Computed values

r2SCAN gives Zr₅Rh₄Pd (No. 123) an elastic tensor component C11 of 186 GPa, an elastic tensor component C12 of 175 GPa, an elastic tensor component C13 of 143 GPa, an elastic tensor component C33 of 230 GPa, an elastic tensor component C44 of 37.7 GPa and an elastic tensor component C66 of 40.2 GPa.
r2SCAN predicts that YSc₂Se₃ (No. 71) has an average volume per atom of 21.6 Å3/atom.
r2SCAN predicts that Ca3(BO3)2 (R-3c) has an effective mass of holes in the a–b plane of 1.2 mₑ and a c-axis hole effective mass of 18 mₑ.
HSE06 predicts that KLiThS3 (Cmcm) has a calculated E_g of 3.72 eV.
r2SCAN gives MgMoO₄·H₂O (No. 2) a V_zz(Mg) of -0.196 ×10²¹ V/m², an EFG asymmetry parameter η at the Mg site of 0.77, a magnitude of the Mg quadrupole coupling constant of 0.943 MHz, a maximum magnesium nuclear quadrupole resonance (NQR) frequency of 0.259 MHz, a V_zz(Mo) of 1.46 ×10²¹ V/m² and an EFG asymmetry parameter η at the Mo site of 0.33.
r2SCAN gives La₂ScPd₃Ge₄ (No. 115) a compression modulus of 104 GPa.
r2SCAN predicts that CaPdCuP₂ (No. 119) has a R at λ = 450 nm of 39 %, a R at λ = 550 nm of 41 %, a R at λ = 633 nm of 42 % and a R at λ = 650 nm of 43 %.
r2SCAN predicts that CuAlF₆ (No. 148) has an effective mass of holes in the a–b plane of 7.8 mₑ and a c-axis hole effective mass of 7.5 mₑ.
r2SCAN predicts that Y5Rh2Ga (I4/mcm) has a formation energy of -0.67 eV atom⁻¹.
r2SCAN+rVV10 predicts that Rb₅PdPoO₂ (No. 123) has a magnitude of m_s(Pd) with SOC of 0.44 μB and a magnitude of m_s(O) with SOC of 0.23 μB.
r2SCAN+rVV10 predicts that NaTl₂MgBr₅ (No. 36) has a mean net atomic charge of Na from Bader analysis of 0.86 e, a mean net atomic charge of Tl from Bader analysis of 0.69 e, a mean net atomic charge of Mg from Bader analysis of 1.72 e and a mean net atomic charge of Br from Bader analysis of -0.79 e.
r2SCAN predicts that Zn₂In₂Ga₁₅ (No. 166) has a L* value of 93, an a* value of 0.00, a colour coordinate b* of 0.00 and a metric chroma C*_ab of 0.00.
r2SCAN gives YbReO₃ (No. 62) an electron effective mass m* of 1.60 mₑ.
r2SCAN gives Sr₂PdAu₄Sn₃ (No. 115) an unscreened Drude plasma energy of 4.66 eV, a minimum principal-axis bare plasma energy ħω_p,min of 3.44 eV, an energy of the lowest-lying plasmon of 11.57 eV, a −Re(ε)/Im(ε) at a wavelength of 633 nm of 0.30, a solar absorptance α_s (opaque) of 38 % and a daylight transmission at 10 nm thickness of 28 %.
r2SCAN+rVV10 gives In₂Bi (No. 63) a plasma energy ħω_p of 7.03 eV, a √⟨v_F²⟩ of 10.7 ×10⁵ m/s, a λ × ρ_0 of 11.5 ×10⁻¹⁶ Ω m², a minimum unscreened plasma frequency of 6.60 eV, a maximum plasma energy ħω_p of 7.77 eV and a ρλ product along the best axis of 9.67 ×10⁻¹⁶ Ω m².
r2SCAN+U gives Cs2Cu2IrO6 (R-3m) a Bader volume averaged over Cs sites of 30.5 Å3, a Bader volume averaged over Cu sites of 14.3 Å3, a Bader volume averaged over Ir sites of 10.4 Å3 and a Bader volume averaged over O sites of 13.6 Å3.